Relaxed structures from a DFT study of these cases:
- an As dangling bond (backed by one Al, one Ga and one In) with S in place of the As near the interface of Al2O3 on As-terminated In0.5Ga0.5As(001)
- an As dangling bond (backed by one Al, one Ga and one In) near the interface of Al2O3 on As-terminated In0.5Ga0.5As(001)

They can include metastable forms and reference structures, such as a clean host or a free molecule. Learned potentials proposed many of the starting structures, and made any amorphous part.

A periodic cell (Al58As55Ga24H3In24O81S), relaxed in r2SCAN:
246
Lattice="11.849 0 0 0 11.7451 0 -0.5169 -0.4714 31.2563" pbc="T T T"
As 0.946 0.739 0.225
As 7.938 2.062 0.231
As 4.138 4.702 0.198
As 8.121 7.733 0.259
As 10.654 4.828 0.402
H 5.246 5.726 0.388
As 0.676 6.496 0.489
As 3.48 9.353 0.63
As 9.606 9.694 0.643
In 11.811 2.752 1.572
In 5.799 8.716 1.566
Ga 2.662 11.465 1.609
In 5.727 2.938 1.688
Ga 8.527 0 1.752
Ga 2.629 5.707 1.905
Ga 9.014 5.934 1.865
In 11.701 8.604 1.888
As 4.117 1.3 3.027
As 10.09 1.381 3.121
As 7.396 4.411 3.124
As 4.19 7.185 3.192
As 7.262 10.169 3.224
As 1.425 4.112 3.31
As 1.404 10.128 3.312
As 10.146 7.28 3.523
Ga 8.699 2.826 4.594
Ga 2.858 2.721 4.69
In 5.724 5.715 4.706
Ga 2.817 8.636 4.691
In 11.598 11.614 4.683
In 5.67 11.663 4.661
In 11.731 5.643 4.795
Ga 8.664 8.746 4.784
As 1.434 1.289 6.146
As 7.337 1.357 6.109
As 4.181 4.198 6.186
As 10.035 4.224 6.18
As 1.467 7.18 6.192
As 7.298 7.222 6.182
As 4.139 10.147 6.163
As 10.053 10.174 6.225
Ga 8.687 -0.095 7.632
In 11.689 2.772 7.62
Ga 2.808 5.695 7.629
Ga 8.684 5.746 7.624
In 11.679 8.652 7.646
Ga 2.775 11.582 7.647
In 5.776 2.768 7.676
In 5.732 8.698 7.669
As 4.154 1.296 9.132
As 10.081 1.326 9.1
As 1.421 4.259 9.099
As 7.341 4.291 9.128
As 4.148 7.171 9.098
As 10.053 7.194 9.115
As 1.426 10.122 9.129
As 7.348 10.173 9.119
Ga 8.736 2.815 10.545
In -0.17 -0.136 10.585
In 5.769 -0.14 10.637
Ga 2.789 2.796 10.567
In 5.72 5.739 10.616
In 11.635 5.693 10.577
Ga 2.786 8.613 10.572
Ga 8.705 8.696 10.593
As 1.408 1.372 12.045
As 7.382 1.404 12.049
As 1.378 7.162 12.03
As 4.199 10.04 12.03
As 4.138 4.239 12.089
As 10.083 4.197 12.084
As 7.321 7.218 12.066
As 10.093 10.16 12.072
Ga 2.828 -0.167 13.357
Ga 8.781 -0.018 13.507
Ga 2.686 5.671 13.513
Ga 8.668 5.686 13.463
In -0.17 8.65 13.533
In -0.17 2.775 13.644
In 5.811 2.843 13.587
In 5.769 8.646 13.654
As 4.181 1.247 14.846
As 9.987 7.139 14.901
As 1.441 10.244 14.853
As 7.458 10.281 14.94
As 4.022 7.107 14.978
As 7.334 4.377 15.127
As 10.129 1.315 15.201
As 1.4 4.236 15.159
Ga 2.869 8.864 16.308
In 5.725 -0.158 16.433
Ga 2.777 2.512 16.442
Ga 8.819 8.774 16.364
In 11.542 5.774 16.496
Ga 8.715 2.876 16.562
In 5.528 5.701 16.624
In -0.085 11.492 16.66
As 0.782 7.953 17.538
As 6.598 7.976 17.522
As 2.132 0.565 17.805
S 7.395 1.421 17.812
As 4.535 3.499 17.797
As 4.71 9.636 17.894
As 10.673 9.443 17.981
As 9.972 4.504 18.244
H 1.109 7.652 18.987
Al 2.97 3.98 19.437
O 9.602 -0.237 19.686
O 1.373 4.689 19.747
O 6.862 5.895 19.818
O -0.013 1.965 19.941
Al -0.182 3.75 19.856
Al 6.909 7.845 19.915
Al 8.616 5.708 19.97
Al 1.568 1.068 20.088
Al 7.461 1.762 20.052
O 6.931 9.611 20.192
O 4.486 0.381 20.29
O 8.761 7.482 20.391
Al 10.381 1.058 20.456
O 9.111 2.346 20.472
Al 8.318 10.686 20.46
O 3.797 5.181 20.556
Al 5.594 10.832 20.559
Al 4.501 2.007 20.695
O 2.716 2.524 20.659
O 6.121 2.806 20.658
O 7.101 0.196 20.815
Al 5.458 5.75 20.873
Al 2.108 5.861 21.041
O 5.44 7.516 21.08
O 1.134 -0.105 21.286
O 2.614 7.538 21.4
O 11.133 3.863 21.577
O 8.735 4.956 21.593
O 0.366 6.401 21.599
Al 9.83 8.262 21.644
O -0.32 8.906 21.84
O 9.118 9.897 21.839
Al 9.322 3.311 21.993
Al 4.131 8.331 21.995
O 4.718 10.05 21.979
O 10.477 0.76 22.241
Al 6.188 3.321 22.423
O 6.236 5.128 22.391
Al 1.061 7.862 22.391
Al 0.644 10.411 22.363
O 4.423 2.675 22.452
O 1.971 4.768 22.489
O 7.798 2.552 22.636
Al 0.17 4.99 22.618
Al 2.707 3.195 22.687
Al 7.92 5.901 22.908
O 9.281 7.17 22.97
O 1.917 9.405 23.033
Al 9.725 10.875 23.18
Al 11.407 1.846 23.311
O 1.236 2.421 23.278
Al 4.787 10.984 23.546
O 5.885 0.748 23.715
O 10.096 3 23.657
O 4.097 7.723 23.7
O 11.396 10.756 23.797
O 8.462 0.032 23.99
Al 7.462 1.489 24.003
O 3.527 0.52 24.089
O 1.227 7.296 24.085
O 7.087 7.068 24.206
O 6.115 3.145 24.289
O 11.433 5.171 24.305
O 6.127 10.011 24.342
Al 4.632 1.946 24.404
O 8.307 4.858 24.373
O 9.053 9.444 24.495
O 3.223 3.296 24.582
Al 8.807 7.723 24.605
Al 2.577 8.568 24.552
Al 5.391 7.184 24.762
O 3.762 9.973 24.826
Al 9.95 4.289 24.882
Al 7.71 10.449 24.932
O -0.037 1.409 24.995
Al 6.673 4.618 25.087
Al 1.526 2.396 25.177
O 5.114 5.477 25.243
Al 0.82 6.064 25.311
Al -0.136 -0.279 25.382
Al 3.015 -0.294 25.645
O 7.891 1.659 25.798
Al 3.6 4.61 25.78
O 2.485 5.903 25.924
O 9.568 6.976 25.946
O 1.349 10.741 25.919
Al 5.314 9.849 25.964
O 4.936 1.965 26.236
O 0.986 3.698 26.21
O 2.452 1.305 26.257
O 5.325 8.089 26.295
O 2.24 8.44 26.312
O 9.856 3.451 26.432
O 10.316 0.034 26.468
Al 9.522 1.66 26.585
O 7.108 10.25 26.571
O 6.812 4.086 26.737
Al 6.548 2.322 26.753
O 0.303 6.697 26.894
O 4.409 11.109 26.857
Al 10.594 7.539 27.228
O 11.148 9.24 27.255
Al 1.141 9.554 27.331
O 3.512 3.851 27.427
Al 3.498 2.031 27.511
Al 2.151 6.98 27.46
Al 1.103 3.654 27.953
Al 5.21 7.615 28.03
Al 10.624 10.814 27.976
O 3.837 6.523 28.236
Al 7.686 10.014 28.237
Al 9.69 3.701 28.285
Al 6.754 4.838 28.333
O 9.376 1.925 28.357
O 6.895 2.021 28.419
O 6.59 6.574 28.411
O 8.397 8.46 28.367
O 0.463 11.125 28.365
O 1.848 2.126 28.594
Al 4.747 11.212 28.623
O 11.352 4.098 28.664
O 8.463 4.904 28.748
O 1.687 5.282 28.687
O 1.774 8.439 28.652
O 9.046 11.108 28.705
O 10.343 6.75 28.822
O 4.704 9.153 28.766
O 4.449 1.333 28.879
Al 3.617 4.884 28.956
O 6.543 11.17 28.989
Al 8.439 6.853 29.084
Al 7.996 0.799 29.193
O 5.418 4.092 29.202
O 2.973 11.031 29.169
Al 1.553 0.456 29.335
Al -0.083 5.724 29.336
Al 3.062 9.269 29.574
Al 5.661 2.348 29.69
H 9.51 9.431 30.469

A periodic cell (Al58As55Ga24H3In24O81S), relaxed in HSE06:
246
Lattice="11.849 0 0 0 11.7451 0 -0.5169 -0.4714 31.2563" pbc="T T T"
As 0.947 0.744 0.227
As 7.945 2.07 0.23
As 4.156 4.715 0.195
As 8.124 7.743 0.271
As 10.662 4.832 0.396
H 5.257 5.747 0.384
As 0.669 6.499 0.485
As 3.473 9.344 0.635
As 9.603 9.693 0.65
In 11.817 2.76 1.568
In 5.8 8.727 1.56
Ga 2.669 11.471 1.605
In 5.726 2.945 1.682
Ga 8.529 0.005 1.751
Ga 2.634 5.721 1.891
Ga 9.018 5.934 1.863
In 11.703 8.609 1.88
As 4.126 1.307 3.024
As 10.098 1.388 3.115
As 7.395 4.411 3.117
As 4.199 7.194 3.183
As 7.259 10.175 3.218
As 1.425 4.126 3.3
As 1.404 10.132 3.303
As 10.155 7.285 3.516
Ga 8.704 2.831 4.591
Ga 2.859 2.73 4.685
In 5.728 5.722 4.697
Ga 2.82 8.641 4.685
In 11.603 11.619 4.675
In 5.674 11.669 4.658
In 11.735 5.651 4.789
Ga 8.667 8.752 4.777
As 1.431 1.297 6.14
As 7.336 1.364 6.106
As 4.187 4.208 6.178
As 10.043 4.233 6.175
As 1.465 7.189 6.189
As 7.297 7.228 6.175
As 4.145 10.155 6.159
As 10.06 10.182 6.218
Ga 8.69 -0.088 7.628
In 11.692 2.78 7.617
Ga 2.811 5.703 7.626
Ga 8.689 5.755 7.622
In 11.682 8.662 7.641
Ga 2.777 11.592 7.644
In 5.777 2.779 7.67
In 5.735 8.705 7.663
As 4.16 1.308 9.128
As 10.087 1.334 9.098
As 1.419 4.267 9.097
As 7.338 4.299 9.125
As 4.154 7.182 9.095
As 10.06 7.205 9.113
As 1.423 10.132 9.126
As 7.347 10.179 9.115
Ga 8.736 2.822 10.544
In -0.169 -0.127 10.584
In 5.771 -0.13 10.63
Ga 2.791 2.808 10.567
In 5.721 5.748 10.613
In 11.638 5.704 10.574
Ga 2.788 8.625 10.57
Ga 8.708 8.705 10.593
As 1.405 1.383 12.045
As 7.378 1.411 12.048
As 1.377 7.172 12.03
As 4.206 10.053 12.027
As 10.088 4.209 12.081
As 4.144 4.251 12.091
As 7.317 7.227 12.064
As 10.099 10.169 12.073
Ga 2.833 -0.153 13.357
Ga 8.781 -0.01 13.508
Ga 2.689 5.684 13.517
Ga 8.666 5.693 13.462
In -0.167 8.659 13.534
In -0.172 2.787 13.642
In 5.812 2.851 13.586
In 5.769 8.657 13.65
As 4.183 1.264 14.854
As 9.99 7.148 14.9
As 1.444 10.252 14.851
As 7.448 10.288 14.941
As 4.029 7.126 14.981
As 7.33 4.385 15.129
As 10.132 1.328 15.199
As 1.39 4.251 15.159
Ga 2.868 8.879 16.316
In 5.722 -0.146 16.433
Ga 2.772 2.534 16.444
Ga 8.818 8.785 16.356
In 11.539 5.79 16.5
In -0.074 -0.237 16.646
Ga 8.716 2.886 16.568
In 5.523 5.712 16.62
As 0.766 7.975 17.529
As 6.592 7.986 17.522
As 2.142 0.569 17.8
S 7.388 1.435 17.813
As 4.542 3.512 17.796
As 4.725 9.645 17.893
As 10.674 9.469 17.959
As 9.982 4.508 18.25
H 1.087 7.676 18.978
Al 2.978 3.975 19.448
O 9.594 -0.229 19.694
O 1.383 4.682 19.76
O 6.867 5.903 19.827
O -0.014 1.962 19.946
Al -0.174 3.746 19.867
Al 6.909 7.847 19.918
Al 8.62 5.715 19.978
Al 1.565 1.058 20.089
Al 7.463 1.758 20.054
O 6.932 9.61 20.201
O 4.481 0.371 20.301
O 8.766 7.486 20.394
Al 10.379 1.06 20.465
O 9.11 2.348 20.478
Al 8.316 10.69 20.464
O 3.804 5.179 20.566
Al 5.592 10.826 20.562
Al 4.503 1.992 20.711
O 2.726 2.516 20.667
O 6.118 2.794 20.666
O 7.095 0.193 20.809
Al 5.463 5.75 20.878
Al 2.117 5.854 21.054
O 5.44 7.514 21.086
O 1.118 -0.116 21.281
O 2.617 7.533 21.407
O 11.14 3.858 21.586
O 8.742 4.956 21.598
O 0.379 6.389 21.609
Al 9.818 8.267 21.654
O -0.327 8.892 21.847
O 9.121 9.905 21.842
Al 9.324 3.31 21.997
Al 4.132 8.329 22.002
O 4.72 10.047 21.987
O 10.476 0.764 22.249
Al 6.191 3.315 22.428
O 6.242 5.12 22.393
Al 1.063 7.856 22.393
Al 0.63 10.403 22.361
O 4.427 2.668 22.461
O 1.982 4.763 22.497
O 7.801 2.551 22.642
Al 0.184 4.979 22.628
Al 2.715 3.19 22.691
Al 7.921 5.891 22.913
O 9.256 7.176 22.972
O 1.907 9.401 23.031
Al 9.717 10.875 23.191
Al 11.414 1.85 23.306
O 1.241 2.427 23.277
Al 4.786 10.983 23.554
O 5.887 0.748 23.727
O 10.102 3 23.658
O 4.094 7.728 23.706
O 11.388 10.753 23.8
O 8.457 0.031 24.001
Al 7.461 1.493 24.011
O 3.535 0.518 24.097
O 1.229 7.296 24.087
O 7.077 7.042 24.228
O 6.12 3.146 24.294
O 11.44 5.168 24.313
Al 4.635 1.944 24.412
O 8.314 4.856 24.377
O 6.117 10.01 24.351
O 9.031 9.443 24.49
O 3.225 3.292 24.584
Al 8.793 7.722 24.611
Al 2.571 8.57 24.55
Al 5.379 7.178 24.772
O 3.755 9.972 24.83
Al 9.955 4.282 24.882
Al 7.697 10.45 24.934
O -0.021 1.405 24.982
Al 6.669 4.632 25.08
Al 1.535 2.392 25.176
O 5.099 5.472 25.241
Al 0.817 6.077 25.317
Al -0.132 -0.274 25.38
Al 3.017 -0.294 25.649
O 7.891 1.665 25.802
Al 3.587 4.605 25.784
O 2.478 5.904 25.931
O 9.571 6.998 25.947
O 1.348 10.744 25.923
Al 5.307 9.844 25.969
O 4.937 1.974 26.24
O 0.999 3.688 26.212
O 2.458 1.304 26.258
O 5.317 8.086 26.301
O 2.226 8.44 26.306
O 9.858 3.45 26.434
O 10.33 0.054 26.474
Al 9.516 1.667 26.595
O 7.102 10.243 26.572
Al 6.547 2.34 26.746
O 6.81 4.102 26.732
O 0.3 6.702 26.902
O 4.408 11.107 26.858
Al 10.592 7.549 27.233
O 11.147 9.249 27.26
Al 1.137 9.557 27.331
O 3.508 3.852 27.431
Al 3.497 2.033 27.512
Al 2.151 6.987 27.46
Al 1.112 3.654 27.953
Al 5.205 7.615 28.037
Al 10.629 10.826 27.976
O 3.832 6.526 28.24
Al 7.687 10.018 28.236
Al 9.69 3.708 28.289
Al 6.754 4.845 28.332
O 9.371 1.935 28.361
O 6.895 2.028 28.41
O 6.586 6.579 28.421
O 8.392 8.467 28.38
O 0.468 11.123 28.37
O 1.853 2.125 28.595
O 1.783 8.448 28.646
Al 4.75 11.217 28.621
O 11.355 4.1 28.655
O 8.46 4.911 28.745
O 1.687 5.279 28.692
O 9.046 11.116 28.693
O 10.339 6.753 28.82
O 4.707 9.156 28.769
O 4.452 1.336 28.877
Al 3.613 4.886 28.955
O 6.545 11.176 28.985
Al 8.436 6.86 29.09
Al 7.991 0.805 29.186
O 5.421 4.094 29.198
O 2.983 11.036 29.176
Al 1.558 0.457 29.337
Al -0.085 5.725 29.327
Al 3.067 9.274 29.575
Al 5.664 2.352 29.679
H 9.491 9.44 30.475
